Calculated properties

crystal	symmetry	functional	remark	magnetic moment per atom [Bohr magnetons per atom]
Al10TiW	P312	HSE06	doubtful	0.11